B2GP-PLYP-D3(BJ)//ωB97X-D3(BJ) run on the gas-phase ion-pair formation e⁻ + BH(OEt) → BH⁻ + OEt⁺ (rearranged) + e⁻ (remark: not checked against measurements) finished: thermochemical threshold energy at 0 K = 11.35 eV
rev-vdW-DF2 run on SiHCl₂ on CsCl-structured RuSi(110), mixed Ru/Si termination finished: net Bader charge on the adsorbate = -0.02 e, work function change on adsorption (one adsorbate per 0.97 nm²) = 0.33 eV, highest harmonic wavenumber of the adsorbate = 1648 cm-1
r²SCAN run on Mo₃Al (Pm3̄n, no. 223), F hopping between interstitial positions, F surrounded by 3 Mo and 2 Al at the rate-determining saddle point for three-dimensional diffusion finished: vibrational energy ħω of F in the fixed host (lower of two modes across the path) = 61 meV, vibrational energy ħω of F in the fixed host (higher of two modes across the path) = 61 meV
PBEsol ΔSCF on r²SCAN+rVV10 geometries run on clean NiAl(110) surface, surface Al atom (bonded to 6 Ni and 4 Al, and to Cl of the adsorbate; 0.1 Å above the adsorbate-free surface's top heavy atom; one of 2 alike) beside reacted SiCl4 (split into Cl3Si (on Al and Ni) and Cl (on Al and Ni)), θ = 1.08 nm⁻² (remark: its lab check passed, but had no case like this; other products may be lower) finished: core-level Al 2p3/2 binding-energy shift (relative to the substrate's own line) = 0.39 eV
PBEsol on r²SCAN geometries run on orthorhombic Hf₀.₅Zr₀.₅O₂ thin film between (111)-oriented TiN electrodes, N vacancy (3.5 Å into the electrode from the electrode's outer plane that the polarization points towards; nearest its centre are Ti at 2.2 Å, Ti at 2.2 Å and Ti at 2.2 Å) in a stack (remark: atoms' shifts narrowly missed their lab check; one small model of the interface; the stack's own moments are left out) finished: initial-state Ti 2p binding-energy shift caused by the defect (mean over 6 atoms 2.2 Å from the defect's centre) = -0.31 eV, initial-state N 1s binding-energy shift caused by the defect (mean over 7 atoms 3.0 Å from the defect's centre, the lower in value of 2 sorts there) = -0.01 eV, initial-state N 1s binding-energy shift caused by the defect (mean over 4 atoms 3.0 Å from the defect's centre, the higher in value of 2 sorts there) = 0.04 eV
optB86b-vdW on r²SCAN geometries run on Ti₂CN (I4₁/amd, no. 141), vacancy-mediated migration of Cu, ordered alloy, substitutional on the Ti site, paired with a Ti vacancy (remark: not checked against measurements) finished: solute-vacancy binding energy (positive if they attract) = -0.07 eV
r²SCAN on HSE06 geometries run on zinc-blende indium phosphide (F4̄3m, no. 216), In vacancy defect (v(In)), charge 0, spin 1/2, about Cs symmetry, nucleus: P with 4 In at 2.55 to 2.59 Å, 2.59 Å from the atom with the most spin (remark: a lower, rearranged state exists; the state is in doubt; the isotropic part lacks core polarization) finished: isotropic ³¹P hyperfine coupling a = 155 MHz, axial ³¹P hyperfine coupling b (A∥ = a + 2b) = 17.1 MHz
r²SCAN+rVV10//rev-vdW-DF2 run on SiCl₂(CH₃)₂ adsorbate on W(110) (remark: the same calculation in rev-vdW-DF2 missed its lab check on binding energies) finished: harmonic free energy of adsorption at 10 Pa (200 °C) = 0.39 eV, harmonic free energy of adsorption at 10 Pa (300 °C) = 0.63 eV, harmonic free energy of adsorption at 10 Pa (400 °C) = 0.87 eV
HSE06 on r²SCAN geometries run on amorphous InGaZnO4 of low density (5.24 g/cm³), Zn atom (bonded to 4 O; 3.80 Å from the defect) at interstitial H (charge +1; as a hydroxyl; nearest metals In at 2.6 Å, In at 2.7 Å, Ga at 3.0 Å, Ga at 3.1 Å and Zn at 3.1 Å) (remark: such values missed their lab check; a learned potential made the glass) finished: quadrupole coupling C_Q of ⁶⁷Zn = 16.5 MHz
RPBE//rev-vdW-DF2 run on CCHCH(O)CHC adsorbate on Ir(111) (remark: the same calculation in rev-vdW-DF2 missed its lab check) finished: formation energy (against CH4(g), H2O(g) and H2(g)) = 7.65 eV
r²SCAN run on W at the Σ11 (113)[11̄0] STGB in bcc Mo, substitutional at a Mo site 2.7 Å from the GB plane, one solute per 0.99 nm² (remark: this method missed its lab check) finished: segregation energy from a substitutional site in bulk Mo (negative if bound) = 0.03 eV
HSE06 on r²SCAN+rVV10 geometries run on free-standing (010) slab of polar orthorhombic (Pca21) ZrO₂ with 8 cation layers, polar axis along c, in-plane lattice parameters relaxed, areas refer to the as-cut cell, clean surfaces (remark: not checked against measurements) finished: surface energy (mean of both faces) = 1.7 J/m², energy relative to the bulk monoclinic (P21/c) phase = 424.6 meV per cation, energy of the crystal that it was cut from relative to the bulk monoclinic (P21/c) phase = 62.7 meV per cation, magnitude of the difference between its faces' vacuum levels = 0.00 eV